Calculated properties

When half-Heusler hafnium nickel stannide [#216] is calculated with PET-OMat-S+D3(BJ) (machine-learned potential), the wavenumber of the lowest-lying optical phonon at the Brillouin zone centre (negative if imaginary) is 175.6 cm⁻¹.
When HgP2 [#96] is calculated with PET-OMat-S (machine-learned potential), the wavenumber of the lowest-lying optical phonon at the Brillouin zone centre (negative if imaginary) is 29.11 cm⁻¹.
When SiGe [Ama2] (+1% uniaxial strain along [010]) is calculated with DFT (PBEsol), the wavenumber of the lowest-lying optical phonon at the Brillouin zone centre (negative if imaginary) is 64.73 cm⁻¹.
When Zn2CaS2Te [#44] is calculated with MACE-MPA-0 (machine-learned potential), the wavenumber of the lowest-lying optical phonon at the Brillouin zone centre (negative if imaginary) is 27.86 cm⁻¹.
When ordered Sn0.25Si0.25Ge0.5 [#156] is calculated with PET-OMAD-S (machine-learned potential), the wavenumber of the lowest-lying optical phonon at the Brillouin zone centre (negative if imaginary) is 50.19 cm⁻¹.
We ran DFT (PBE) on Ta2AsP [Imm2] (+1.5% uniaxial strain along [010]) and found that its wavenumber of the lowest-lying optical phonon at the Brillouin zone centre (negative if imaginary) is 127.4 cm⁻¹.
When yttrium orthoniobate (YNbO4) [#26] is calculated with MACE-MPA-0 (machine-learned potential), the wavenumber of the lowest-lying optical phonon at the Brillouin zone centre (negative if imaginary) is 84.01 cm⁻¹.
We ran SevenNet-l3i5 (machine-learned potential) on RuFe [#123] (under uniaxial strain of +1% in the [100] direction, other dimensions fixed) and found that its wavenumber of the lowest-lying optical phonon at the Brillouin zone centre (negative if imaginary) is 92.91 cm⁻¹.
We ran MACE-MPA-0 (machine-learned potential) on ordered Ta0.5Nb0.5S4 [#89] and found that its wavenumber of the lowest-lying optical phonon at the Brillouin zone centre (negative if imaginary) is 104.3 cm⁻¹.
We ran MACE-MPA-0 (machine-learned potential) on Co6NbTi [#123] and found that its wavenumber of the lowest-lying optical phonon at the Brillouin zone centre (negative if imaginary) is 145.0 cm⁻¹.
When GaCu2ScO4 [#10] is calculated with DFT (PBE), the wavenumber of the lowest-lying optical phonon at the Brillouin zone centre (negative if imaginary) is 55.11 cm⁻¹ and the direction-averaged optical dielectric constant is 5.981.
We ran DFT (PBE) on CuPt-type In0.5Ga0.5As and found that its wavenumber of the lowest-lying optical phonon at the Brillouin zone centre (negative if imaginary) is 49.45 cm⁻¹.
We ran PET-MAD-S 1.6 (machine-learned potential) on sodium indium double tungstate (NaInW2O8) [#82] and found that its wavenumber of the lowest-lying optical phonon at the Brillouin zone centre (negative if imaginary) is 76.13 cm⁻¹.
When PtSTe [#160] is calculated with r2SCAN+rVV10, the wavenumber of the lowest-lying optical phonon at the Brillouin zone centre (negative if imaginary) is 90.92 cm⁻¹.
When Al4PN3 [#8] is calculated with MACE-MPA-0 (machine-learned potential), the wavenumber of the lowest-lying optical phonon at the Brillouin zone centre (negative if imaginary) is 153.7 cm⁻¹.
When NbMo2TiO8 [#35] is calculated with PET-OMat-S (machine-learned potential) (remark: doubtful: it relaxed to a cell whose proportions differ from the given one's by over 8%), the wavenumber of the lowest-lying optical phonon at the Brillouin zone centre (negative if imaginary) is -227.6 cm⁻¹.
We ran DFT (PBEsol) on a free-standing 2D crystal of ordered In0.5Ga0.5Se (+1.5% equibiaxial in-plane strain) and found that its wavenumber of the lowest-lying optical phonon at the Brillouin zone centre (negative if imaginary) is 44.32 cm⁻¹.
When Ta2ZrCN2 [Pm] is calculated with MACE-MPA-0 (machine-learned potential), the wavenumber of the lowest-lying optical phonon at the Brillouin zone centre (negative if imaginary) is 88.80 cm⁻¹.
We ran PET-OMat-S (machine-learned potential) on Mn3S2Se [#119] (remark: not the ground state) and found that its wavenumber of the lowest-lying optical phonon at the Brillouin zone centre (negative if imaginary) is 70.42 cm⁻¹.
When ZrCo2CaO6 [#155] is calculated with MACE-MPA-0 (machine-learned potential), the wavenumber of the lowest-lying optical phonon at the Brillouin zone centre (negative if imaginary) is -223.1 cm⁻¹.
We ran rev-vdW-DF2 on GeO [P4/nmm] (at 1 GPa) and found that its wavenumber of the lowest-lying optical phonon at the Brillouin zone centre (negative if imaginary) is 115.1 cm⁻¹.
When Hg4CdSSe4 [#44] is calculated with PET-MAD-S 1.6 (machine-learned potential), the wavenumber of the lowest-lying optical phonon at the Brillouin zone centre (negative if imaginary) is 18.70 cm⁻¹.
Measurements on AlN (P63mc) find an electronic permittivity of 4.6. When wurtzite aluminium nitride is calculated with PBE+D3(BJ), the wavenumber of the lowest-lying optical phonon at the Brillouin zone centre (negative if imaginary) is 237.1 cm⁻¹ and the direction-averaged optical dielectric constant is 4.500.
When SnSi3Ge4 [P-43m] is calculated with SevenNet-0 (machine-learned potential), the wavenumber of the lowest-lying optical phonon at the Brillouin zone centre (negative if imaginary) is 82.55 cm⁻¹.